Calculated properties

InCdS₂Br (space group C2/m) / PBE / S-wave velocity of the polycrystalline material 1.871 km s⁻¹ / Debye temperature from elastic wave velocities 212.5 K
TiO₂ (space group Pbcn), at the lattice parameters of GeO₂ / PBEsol / S-wave velocity of the polycrystalline material 4.421 km s⁻¹ / Debye temperature from elastic wave velocities 706.8 K [lab value: unstrained TiO2 (phase not stated): Debye temperature = 760 K (calorimetric, low-temperature limit); unstrained TiO2 (rutile, P42/mnm): transverse speed of sound = 5.14 km/s (polycrystal)]
GaInPAs (space group Pmm2) / PBEsol / S-wave velocity of the polycrystalline material 2.691 km s⁻¹ / Debye temperature from elastic wave velocities 309.3 K
ordered Sn₀.₁Si₀.₉ (space group I4̄) / PBE / S-wave velocity of the polycrystalline material 4.453 km s⁻¹ / Debye temperature from elastic wave velocities 526.0 K